Computed values

Task: estimate the DD-PBE0 result for O_i in a-In₂O₃ (where at net charge 0 the defect is a peroxide dumbbell, its two O ends bound to In at 2.12/2.20 Å and 2.17/2.21 Å respectively) (remark: a learned potential made the glass; not checked against measurements, and a related check on crystals missed; a single hole may be bound too weakly; one site in one model).
Answer: (0/−1) level's depth below the conduction band minimum 0.11 eV, (−1/−2) level's depth below the conduction band minimum 0.92 eV, acceptor ionization energy (0/−1) 2.56 eV and (−1/−2) level relative to the valence band maximum 1.74 eV